Task: estimate the r2SCAN+rVV10 result for hydrogen adatom on a free-standing WSe2 monolayer (coverage 0.66 per nm²).
Answer: adsorbate charge state from Bader charge analysis (net charge, electron gain negative) -0.35 e, vacuum energy level shift on adsorption 0.00 eV and absolute net spin population of the adsorbate from Hirshfeld analysis 0.02 μ_B

Task: estimate the vdW-DF2 result for (3-aminopropyl)triethoxysilane adsorbed on bare Co(0001) (coverage 0.68 per nm², intact) (remark: the same calculation in r2SCAN+rVV10 missed its lab check; at best metastable, as a reacted form is lower in r2SCAN+rVV10).
Answer: adsorption energy (negative if bound) -1.33 eV

Q: What does PBEsol + Landauer transport give for the Σ31 (7-32)[11-2] symmetric tilt grain boundary in bcc Mo (remark: the same calculation in r2SCAN missed its lab check)?
A: The resistance-area product is 0.913 fΩ m², the electron reflection coefficient R (mean) is 53.4 % and the Landauer conductance per unit cross-sectional area is 0.5852 ×10¹⁵ S/m².

Task: estimate the DFT-r2SCAN result for the bcc Mo(110) / 4 atomic planes of hcp Ti(0001) / bcc W(110) junction (listed from the bottom up, matched at 15:14:15 surface cells, strained by up to 1.2%, close-packed rows parallel) (remark: an idealized interface).
Answer: d_interlayer (bottom Mo/Ti) 2.28 Å and minimum Mo–Ti separation between Ti and the underlying Mo 2.65 Å

Task: estimate the ωB97M-V/SMD//B3LYP-D4 with 12 explicit outer waters result for the ionization equilibrium H2CO3 ⇌ H⁺ + HCO3⁻ (aqueous) (ligand, in any protonation state: carbonate) (remark: the method's mean absolute error on like measurements is 1.1 log units).
Answer: pK_a at 25 °C 3.8 and standard Gibbs energy of reaction (Δ_rG°) at 25 °C 21.6 kJ mol⁻¹

Task: estimate the ωB97M-V//ωB97X-D3(BJ) result for the gas-phase dissociation Ta(vinyl)Cl4⁻ → TaCl4 + C2H3⁻ (remark: not checked against measurements).
Answer: ΔE_diss(0 K) 4.35 eV

Task: estimate the r2SCAN+rVV10 result for the reaction Si-O + HF → Si-F + H-O of one molecule with one Si-O bond in organosilica glass (SiCOH) with Si:CH3 = 3:2 (model composition Si27C18O45H54) (at one 1.61 Å bond picked as typical, with the attacked Si bonded to 4 O, and the leaving O to 2 Si at an angle of 145° to the bond, in the product) (remark: the glass is a bond-switching model).
Answer: Bader charge on Si at the site of attack 3.27 e, atoms-in-molecules (AIM) net charge of the leaving oxygen -1.46 e, net atomic charge of the molecule's F from Bader analysis -0.86 e and transferred-H Bader charge 0.65 e

Task: estimate the transition-state theory on rev-vdW-DF2//r2SCAN+rVV10 result for the reaction PH3 → PH2* + H* (opening one of the surface's Si-Si bonds) on Si(110), with one H on each top Si atom (1.25 nm² cell, gas at 10 Pa) (remark: this method missed its lab check on sticking probabilities; the product can fall back, so it assumes a further step that takes 1 s).
Answer: log10 of the net rate per site in s⁻¹ at 150 °C, for this reaction in the absence of competing ones -18.3, log10 of the net rate per site in s⁻¹ at 250 °C, for this reaction in the absence of competing ones -14.6, log10 of the net rate per site in s⁻¹ at 350 °C, for this reaction in the absence of competing ones -13.4 and log10 of the net rate per site in s⁻¹ at 450 °C, for this reaction in the absence of competing ones -13.0

Task: estimate the r2SCAN+rVV10 result for N2H4 adsorbed on W(110), with half a layer of O in threefold hollows (2×1) (coverage 0.88 per nm², intact).
Answer: adsorbate charge state from Bader charge analysis (net charge, electron gain negative) 0.18 e and ΔWF on adsorption -1.36 eV

Q: What does r2SCAN with semicore states give for an O atom (bonded to 3 In at 2.09 to 2.12 Å) in amorphous phase of InGaZnO4 (3 K/ps quench) (defect-free, quenched sample 5) (remark: such values missed their lab check; a learned potential made the glass)?
A: The C_Q(¹⁷O) is 4.53 MHz.

Task: estimate the HSE06 on r2SCAN+rVV10 geometries result for HfO2:Ca (3.12 cat%) in the monoclinic P21/c phase with compensating V_O on 1.56% of sites (clamped to the polar phase's (001) plane at -1% biaxial strain, in its own lowest orientation, one quasi-random Hf31CaO63 cell) (remark: not checked against measurements).
Answer: theoretical bandgap energy (counting any defect levels) 5.45 eV

Q: What does r2SCAN + T-matrix and Boltzmann transport give for a Zn_i center in cubic BAs (space group F-43m) (charge +2, no free-carrier scattering, 1e20 defects/cm³) (remark: this method missed its lab check on dopants that give free carriers)?
A: The mean defect-induced phonon scattering rate at 1.5 THz is 0.38 ns⁻¹, the mean defect-induced phonon scattering rate at 2 THz is 1.6 ns⁻¹, the mean defect-induced phonon scattering rate at 3 THz is 27 ns⁻¹, the mean defect-induced phonon scattering rate at 4 THz is 130 ns⁻¹, the mean defect-induced phonon scattering rate at 6 THz is 85 ns⁻¹ and the mean defect-induced phonon scattering rate at 8 THz is 58 ns⁻¹.